Simulation summary

Cs3TlNp2Se6 [C2/m] was studied in r2SCAN+rVV10, where its abs(m<sub>spin</sub>) on Np (SOC) equals 2.84 μ_B. Within r2SCAN, Mn1 S1 Te1 [F-43m] is found to have an abs(m<sub>spin</sub>) on Mn (SOC) of 3.26 μ_B and an abs(m<sub>spin</sub>) on Te (SOC) of 0.30 μ_B. Am1 Ce3 O8 [R-3m] was studied in r2SCAN, where its abs(m<sub>spin</sub>) on Am (SOC) equals 4.59 μ_B and its total spin moment (SOC included) equals 4.83 μB per formula unit. Within r2SCAN+rVV10, Cu1 F8 H2 Sn1 [P-1] is found to have an abs(m<sub>spin</sub>) on Cu (SOC) of 0.78 μ_B and a total spin moment (SOC included) of 1.00 μB per formula unit. Within r2SCAN, Bi2 Eu1 I1 O4 [P4/mmm] is found to have an abs(m<sub>spin</sub>) on Eu (SOC) of 5.98 μ_B. Within r2SCAN, Co2 Ir1 Ni3 [C2/m] is found to have an abs(m<sub>spin</sub>) on Co (SOC) of 2.02 μ_B, an abs(m<sub>spin</sub>) on Ni (SOC) of 0.83 μ_B, an abs(m<sub>spin</sub>) on Ir (SOC) of 0.70 μ_B and a total spin moment (SOC included) of 6.79 μB per formula unit. Co2 Ga3 Hf3 [Cmcm] was studied in r2SCAN, where its abs(m<sub>spin</sub>) on Co (SOC) equals 0.78 μ_B. Within r2SCAN, Pd8 Pt2 Rh1 [C2/m] is found to have an abs(m<sub>spin</sub>) on Rh (SOC) of 1.36 μ_B, an abs(m<sub>spin</sub>) on Pd (SOC) of 0.38 μ_B, an abs(m<sub>spin</sub>) on Pt (SOC) of 0.39 μ_B and a total spin moment (SOC included) of 5.00 μB per formula unit. Within r2SCAN+U, NaSr2UF8 [I4/mmm] is found to have an abs(m<sub>spin</sub>) on U (SOC) of 2.47 μ_B and a total spin moment (SOC included) of 2.91 μB per formula unit. Hf5 Ti1 [Imm2] was studied in r2SCAN, where its abs(m<sub>spin</sub>) on Ti (SOC) equals 0.40 μ_B and its total spin moment (SOC included) equals 0.29 μB per formula unit. Ba2AgUS5 [Cmc21] was studied in r2SCAN+rVV10, where its abs(m<sub>spin</sub>) on U (SOC) equals 1.08 μ_B. Within r2SCAN, Hf1 Mn2 Nb1 [I4/mmm] is found to have an abs(m<sub>spin</sub>) on Mn (SOC) of 3.48 μ_B.